First-principles data

When monoclinic IrLa₄SSe₂ (001) [P2/m, monoclinic] (outermost layer half a layer of Se, subsurface La) is calculated with r²SCAN+rVV10, the vertical relaxation of surface selenium (negative towards the centre of the slab) is -0.14 Å.